DFT results

Formula  Symmetry  experiment  Functional  DMC cohesive energy [eV atom⁻¹]
Sr3CaSi4O12  C2, monoclinic  -  diffusion Monte Carlo on cohesion (with LDA's fixed nodes)  6.217
Mg3TeO6 (magnesium orthotellurate)  R-3, rhombohedral  -  diffusion Monte Carlo on cohesion (with LDA's fixed nodes)  4.58
Mg5TeS4  I4/mmm  -  diffusion Monte Carlo on cohesion (with LDA's fixed nodes)  3.70
zincblende magnesium telluride  -  MgTe (phase not stated): cohesive energy 2.86 eV per atom (heats of formation)  diffusion Monte Carlo on cohesion (with LDA's fixed nodes)  3.09
Al2CS  R-3m, rhombohedral  -  diffusion Monte Carlo on cohesion (with LDA's fixed nodes)  5.17
AlAsO4 (aluminium arsenate)  I-4, tetragonal  -  diffusion Monte Carlo on cohesion (with LDA's fixed nodes)  5.22
ScHBr2  P63/mmc  -  diffusion Monte Carlo on cohesion (with LDA's fixed nodes)  3.79
Li3P11  Cm, monoclinic  -  diffusion Monte Carlo on cohesion (with LDA's fixed nodes)  3.30
Rb2NaP  P63/mmc, hexagonal  -  diffusion Monte Carlo on cohesion (with LDA's fixed nodes)  1.86
Ca4AsI5  C2/m  -  diffusion Monte Carlo on cohesion (with LDA's fixed nodes)  3.54
BeAl2SiN4  I-4  -  diffusion Monte Carlo on cohesion (with LDA's fixed nodes)  5.83
Ba(H2Se)(SeH)2  Pmc21, orthorhombic  -  diffusion Monte Carlo on cohesion (with LDA's fixed nodes)  3.04